Simulation summary

Formula & Symmetry & System & Theory & Remark & Result \\
\hline
tetragonal Li$_2$IrAl & I4/mmm & using the MgIrLi$_2$ cell parameters & DFT-r2SCAN & doubtful & density of states within about 0.2 eV of the Fermi level 0.376 states/eV per atom; mean Fermi velocity 6.912 10⁵ m/s \\
tetragonal Sn$_2$PtSrGe & I4mm & using the SrNiSn$_2$Ge cell parameters & r2SCAN+rVV10 & - & density of states within about 0.2 eV of the Fermi level 0.239 states/eV per atom \\
cubic Ir$_7$Cu & Fm$\bar{3}$m & (001) in-plane biaxial strain of -1% & DFT (LDA) & - & density of states within about 0.2 eV of the Fermi level 1.326 states/eV per atom \\
LaNd2SnO & P4/mmm & +2% biaxial strain in the (001) plane & DFT-PBEsol & doubtful: the cells may be in different spin or electronic states, so their differences needn't come from the stated change & density of states within about 0.2 eV of the Fermi level 3.409 states/eV per atom; spin polarisation near the Fermi level 87.67 %; largest spin moment on one atom 3.292 μB; energy relative to the unstrained cell 8.662 meV/atom \\
cubic InSc$_3$O & Pm$\bar{3}$m & ε_[111] = +1.5%, uniaxial & WC & - & density of states within about 0.2 eV of the Fermi level 0.690 states/eV per atom \\
orthorhombic CoMnB$_2$ & Pmc2$_1$ & pressurized to 8 GPa & DFT (LDA) & - & density of states within about 0.2 eV of the Fermi level 0.890 states/eV per atom; spin polarisation near the Fermi level 10.71 %; largest spin moment on one atom 0.326 μB \\
cubic IrV$_2$ & Fd$\bar{3}$m & using the Cr$_2$Ir cell parameters & DFT-PBEsol & - & density of states within about 0.2 eV of the Fermi level 0.433 states/eV per atom \\
ZrGaNi6 & P4/mmm & - & r2SCAN+rVV10 & - & density of states within about 0.2 eV of the Fermi level 0.789 states/eV per atom \\
KB6 & Pm-3m & - & WC & - & density of states within about 0.2 eV of the Fermi level 0.239 states/eV per atom \\
V2Re7 & P-3m1 & - & rSCAN & - & density of states within about 0.2 eV of the Fermi level 0.769 states/eV per atom \\
Hf2MnOs3 & R-3m & on the lattice of Hf2MnFe3 & DFT-PBEsol & - & density of states within about 0.2 eV of the Fermi level 0.770 states/eV per atom \\
trigonal PbGeSi & P$\bar{3}$m1 & - & DFT (LDA) & - & density of states within about 0.2 eV of the Fermi level 0.444 states/eV per atom \\